Al4 As1 Ga2 N5 (Cm), point defect S(N) (site 2 of 5), site fraction 1/10
functional: MACE-MPA-0 (machine-learned potential)
energy of substitution: 0.4 eV

Al1 Fe4 Hf1 (F-43m), point defect W(Hf), site fraction 1/4
functional: AM05
remark: doubtful: it includes the strain energy of another functional's geometry
energy of substitution: 1.4 eV

bridgmanite (MgSiO3) (Pnma), point defect C(O) (4-fold site), site fraction 1/24
functional: GGA-PBEsol
energy of substitution: 9.0 eV

Cl4 In2 Rb1 Tl1 (P2/m), point defect Na(Rb), site fraction 1/4
functional: GGA-PBEsol
energy of substitution: 0.3 eV

kesterite Cu2ZnGeS4 (I-4), Pt substituting for Zn, 1 in 5
functional: r²SCAN
energy of substitution: 2.6 eV

Sr2Zn2P3 (P-1), As substituting for P (4-fold site), 1 in 12
functional: r2SCAN+rVV10
remark: doubtful: it includes the strain energy of another functional's geometry
energy of substitution: 0.1 eV

Hf3ZrSe7Te (P3m1), Br substituting for Se (site 5 of 7), 1 in 21
functional: revTPSS
remark: doubtful: it includes the strain energy of another functional's geometry
energy of substitution: 0.0 eV

Mo3 Re1 S4 Se4 (P3m1), point defect Te(Se) (site 3 of 4), site fraction 1/12
functional: r2SCAN+D3(BJ)
energy of substitution: 0.9 eV

Al1 Sn1 V6 (Pm-3), point defect In(Al), site fraction 1/4
functional: GGA-PBEsol
energy of substitution: 0.9 eV

In7As2Sb5 (P1), Ga substituting for In (site 1 of 7), 1 in 14
functional: GGA-PBEsol
remark: doubtful: it includes the strain energy of another functional's geometry
energy of substitution: -0.1 eV

Ag1 Bi1 P2 S6 (P-1), point defect As(S) (site 2 of 6), site fraction 1/24
functional: r²SCAN
energy of substitution: 1.5 eV

HgZn4SeTe4 (R3m), Sb substituting for Hg, 1 in 4
functional: MACE-MPA-0 (machine-learned potential)
energy of substitution: 1.1 eV

L12 Pt3Ag (Pm-3m), point defect Au(Pt), site fraction 1/24
functional: r2SCAN+SOC
remark: doubtful: it includes the strain energy of another functional's geometry
energy of substitution: 0.1 eV

Co3 Fe5 (R-3m), point defect Zn(Fe) (next to 5 Co and 3 Fe), site fraction 1/20
functional: PET-OMat-S (machine-learned potential)
energy of substitution: 0.0 eV

Br2 Cl1 In1 (P1), point defect Te(Cl) (site 2 of 2), site fraction 1/8
functional: LDA
remark: doubtful: it includes the strain energy of another functional's geometry
energy of substitution: 2.6 eV

α-GeSe (Pnma), Si substituting for Ge, 1 in 16
functional: LDA
remark: doubtful: it includes the strain energy of another functional's geometry
energy of substitution: 0.4 eV